Computed values

Calculations on Ga replacing C (Ga$_\text{C}$) in dimolybdenum carbide (Mo$_{2}$C) [Pbcn, No. 60] with DFT-r2SCAN yield a partial charge on gallium from Bader analysis of -0.62 e, a magnetic moment on the Ga atom of 0 Bohr magnetons, a relaxation volume of 14.0 Å3, a d$_{min}$(Ga-Mo) of 2.35 angstrom and a d$_{min}$(Ga-C) of 3.03 angstrom.
Calculations on an O atom (neighbours Ga at 1.83 Å (which has 4 O), Ga at 1.85 Å (4 O), Zn at 1.96 Å (4 O)) in amorphous ternary oxide containing gallium and zinc in a mole ratio of 2 to 1 (defect-free, quenched sample 8, 1 eV broadening, energy scale calibrated to ZnO's measured peak) with LAK with a full core hole on r2SCAN geometries (remark: such values missed their lab check; a learned potential made the glass) yield an E$_{onset}$ (O K-edge, σ = 0.25 Mb) of 532.40 eV, a centre of gravity of the oxygen K-edge X-ray absorption spectrum over 528–548 eV of 538.76 eV and an O K-edge absorption peak energy (single peak) of 535.0 eV.
With r2SCAN+rVV10, we obtain for a Si atom (bonded to 3 H and N, and to O of the surface) of intact adsorbed trisilylamine on bare, unpassivated ($\bar{1}$11) surface of the monoclinic polymorph of ZrO$_{2}$ (coverage 0.75 per nm²) (remark: at best metastable, as a reacted form is lower) a minimum Si–H bond length of 1.49 angstrom, a distance from Si to its farthest bonded H neighbor of 1.58 angstrom, a length of the Si–N bond of 1.93 angstrom, an interatomic distance of the Si-O bond (adsorbate to substrate) of 1.72 angstrom and a z − z(top heavy atom of the adsorbate-free surface) of 1.2 angstrom.
Calculations on the Sn–vacancy complex (Sn$_\text{In}$–Vac$_\text{O}$) in cubic indium oxide (on the In site with 6 O neighbours at a mean 2.19 Å, net spin 0 μB at charge +3 and 1 μB at charge +2) with DD-r2SCAN (remark: one charge is never the lowest (negative U); the pair isn't bound at some charges; the host also self-traps holes; such barriers missed their lab check, and real ones can be far lower) yield a classical hole-capture energy barrier from the crossing of the configuration-coordinate curves, initial charge +2 of 1.05 eV.